First-principles data

HSE06 ΔSCF on r2SCAN geometries gives a nearest-neighbor N_S–Nb_W pair in 2H-WS2 (2H polytype, at the measured lattice, charge 0, atom: Nb with 1 N at 2.03 Å and 5 S at 2.45 to 2.48 Å, part of the defect) (remark: such values missed their lab check, which had only other elements) a Nb 3d core-level binding energy shift relative to substitutional Nb on the W site in charge state -1 of 0.53 eV.